According to PBE0-D3(BJ), the gas-phase reaction Si(NEtMe)4 → Si(NEtMe)3 + NEtMe (remark: not checked against measurements) has a bond-breaking enthalpy at 298 K of 390.4 kJ/mol and a molar reaction entropy Δ_rS_m at 298 K and 1 bar of 218 J/(mol K).
At the ωB97M(2)//PBE0-D3(BJ) level, the gas-phase reaction SnMe3(iPr) → SnMe3 + iPr shows a bond-breaking enthalpy at 298 K of 267.4 kJ/mol.
At the r2SCAN-D4//PBE0-D3(BJ) level, the gas-phase reaction MgCl(OtBu) → MgCl + OtBu (remark: not checked against measurements) shows a bond-breaking enthalpy at 298 K of 373.7 kJ/mol.
According to ωB97M(2)//PBE0-D3(BJ), the gas-phase reaction Ta(NtBu)F3 → Ta(NtBu)F2 + F has a bond-breaking enthalpy at 298 K of 620.0 kJ/mol.
According to ωB97M-V//PBE0-D3(BJ), the gas-phase reaction SiH3(iPr-amd) → SiH3 + iPr-amd (iPr-amd: N,N'-diisopropylacetamidinato) (remark: not checked against measurements) has a bond-breaking enthalpy at 298 K of 385.7 kJ/mol, a Gibbs free energy of reaction at 298 K and 1 bar of 331 kJ/mol, a Gibbs free energy of reaction at 500 K and 1 bar of 293 kJ/mol and a Gibbs free energy of reaction at 700 K and 1 bar of 255 kJ/mol.
At the ωB97M-V//PBE0-D3(BJ) level, the gas-phase reaction BEtCl2 → BEtCl + Cl (remark: not checked against measurements) shows a bond-breaking enthalpy at 298 K of 517.5 kJ/mol, a Gibbs free energy of reaction at 298 K and 1 bar of 475 kJ/mol, a Gibbs free energy of reaction at 500 K and 1 bar of 447 kJ/mol and a Gibbs free energy of reaction at 700 K and 1 bar of 418 kJ/mol.
According to PBE0-D3(BJ), the gas-phase reaction W(CO)5(PF3) → W(CO)4(PF3) + CO (remark: this method missed its lab check) has a bond-breaking enthalpy at 298 K of 203.5 kJ/mol and a molar reaction entropy Δ_rS_m at 298 K and 1 bar of 143 J/(mol K).
According to PBE0-D3(BJ), the gas-phase reaction YCp2(NEt2) → YCp2 + NEt2 (remark: not checked against measurements) has a bond-breaking enthalpy at 298 K of 332.5 kJ/mol and a molar reaction entropy Δ_rS_m at 298 K and 1 bar of 193 J/(mol K).
At the ωB97M(2)//PBE0-D3(BJ) level, the gas-phase reaction Cu(hfac)(vtms) → Cu(vtms) + hfac (hfac: hexafluoroacetylacetonato, vtms: vinyltrimethylsilane) (remark: not checked against measurements) shows a bond-breaking enthalpy at 298 K of 519.8 kJ/mol.
According to r2SCAN-D4//PBE0-D3(BJ), the gas-phase reaction TaF2Cl3 → TaFCl3 + F has a bond-breaking enthalpy at 298 K of 550.9 kJ/mol.
At the ωB97M(2)//PBE0-D3(BJ) level, the gas-phase reaction IrCp(cod) → Ir(cod) + Cp (cod: 1,5-cyclooctadiene) (remark: not checked against measurements) shows a bond-breaking enthalpy at 298 K of 515.7 kJ/mol.
According to r2SCAN-D4//PBE0-D3(BJ), the gas-phase reaction Pt(thd)2 → Pt(thd) + thd (thd: 2,2,6,6-tetramethyl-3,5-heptanedionato) (remark: not checked against measurements) has a bond-breaking enthalpy at 298 K of 491.1 kJ/mol.
At the r2SCAN-D4//PBE0-D3(BJ) level, the gas-phase reaction SiH3 → SiH2 + H shows a bond-breaking enthalpy at 298 K of 317.3 kJ/mol.
At the ωB97M(2)//PBE0-D3(BJ) level, the gas-phase reaction La(acnac)3 → La(acnac)2 + acnac (acnac: 4-methylamino-3-penten-2-onato) (remark: not checked against measurements; the functionals disagree widely) shows a bond-breaking enthalpy at 298 K of 489.8 kJ/mol.
According to r2SCAN-D4//PBE0-D3(BJ), the gas-phase reaction ZnEt2 → ZnEt + Et (remark: the same calculation in ωB97M-V missed its lab check) has a bond-breaking enthalpy at 298 K of 250.3 kJ/mol.
According to ωB97M(2)//PBE0-D3(BJ), the gas-phase reaction SiMe3(NEt2) → SiMe3 + NEt2 (remark: not checked against measurements) has a bond-breaking enthalpy at 298 K of 399.8 kJ/mol.